Simulation summary

When the 60° perfect dislocation in ZnSe in F4̄3m, #216 (Burgers vector 1/2⟨110⟩, line along ⟨110⟩, glide plane (111), core structure: glide set, with a 5/7 ring and a single period, dipole array with cores 20 Å apart) is calculated with dielectric-dependent r²SCAN hybrid on r²SCAN geometries (remark: the same calculation in HSE06 missed its lab check), the E_HOMO − E_VBM(bulk) over both dislocation cores, with bulk Eg = 2.83 eV is 1.22 eV and the energy of the lowest empty state with respect to the top of the bulk valence band, taken over both cores, at a bulk energy gap of 2.83 eV is 2.12 eV.
When the 30° partial dislocation of Shockley type in CdTe in F4̄3m, #216 (Burgers vector 1/6⟨112⟩, line along ⟨110⟩, glide plane (111), core structure: glide set, unreconstructed, dipole array with cores 22 Å apart) is calculated with r2SCAN meta-GGA (remark: the same calculation in HSE06 missed its lab check), the E_HOMO − E_VBM(bulk) over both dislocation cores, with bulk Eg = 1.17 eV is 0.36 eV and the energy of the lowest empty state with respect to the top of the bulk valence band, taken over both cores, at a bulk energy gap of 1.17 eV is 1.12 eV.
When the perfect screw dislocation in BP in F-43m (Burgers vector 1/2⟨110⟩, line along ⟨110⟩, core structure: glide set, reconstructed with a double period, dipole array with cores 16 Å apart) is calculated with HSE06 on r²SCAN geometries (remark: this method missed its lab check), the highest occupied level relative to the bulk VBM (bulk band gap 1.96 eV) is 0.16 eV and the LUMO energy above the bulk valence-band edge, with a bulk bandgap of 1.96 eV is 1.66 eV.
When the Lomer edge dislocation in ZnS in F-43m (Burgers vector 1/2⟨110⟩, line along ⟨110⟩, glide plane (001), lowest core structure found, dipole array with cores 19 Å apart) is calculated with dielectric-dependent r²SCAN hybrid on r²SCAN geometries (remark: the same calculation in HSE06 missed its lab check; the crystal between the cell's cores is strongly sheared), the E_HOMO − E_VBM(bulk) over both dislocation cores, with bulk Eg = 3.95 eV is 1.32 eV and the energy of the lowest empty state with respect to the top of the bulk valence band, taken over both cores, at a bulk energy gap of 3.95 eV is 3.39 eV.
When the screw-oriented perfect dislocation in GaAs in F4̄3m, #216 (Burgers vector 1/2⟨110⟩, line along ⟨110⟩, core structure: glide set, reconstructed with a double period, dipole array with cores 20 Å apart) is calculated with HSE06 on r²SCAN geometries (remark: this method missed its lab check), the highest occupied level relative to the bulk VBM (bulk band gap 1.36 eV) is 0.16 eV and the LUMO energy above the bulk valence-band edge, with a bulk bandgap of 1.36 eV is 1.16 eV.
We ran r2SCAN meta-GGA on the screw-oriented perfect dislocation in AlSb in F4̄3m, #216 (Burgers vector 1/2⟨110⟩, line along ⟨110⟩, lowest core structure found, dipole array with cores 21 Å apart) (remark: the same calculation in HSE06 missed its lab check) and found that its highest occupied level relative to the bulk VBM (bulk band gap 1.52 eV) is 0.17 eV and its LUMO energy above the bulk valence-band edge, with a bulk bandgap of 1.52 eV is 1.19 eV.